First-principles data

compound & symmetry & system & functional & remark & formation energy [eV atom⁻¹] \\
\hline
Sn2SH2 & C2/m & - & LDA & doubtful: it includes the strain energy of another functional's geometry & -0.08 \\
Ba3ZrHf2O9 & Cmmm & - & PBEsol & doubtful: it includes the strain energy of another functional's geometry & -3.39 \\
TiSn2S3Se3 & - & sheet & SCAN & doubtful: it includes the strain energy of another functional's geometry & -0.66 \\
Ru3PtIrSi5 & P4mm & - & PBE & - & -0.46 \\
InSbSeTe2 & - & nanosheet & PBE & - & -0.24 \\
SbVSe4 & - & nanosheet & PBE & - & -0.40 \\
HfGeSi4N8 & Pm & - & PET-OMat-S (machine-learned potential) & - & -0.96 \\
TiGe & F-43m & - & PET-OMAD-S (machine-learned potential) & - & 0.47 \\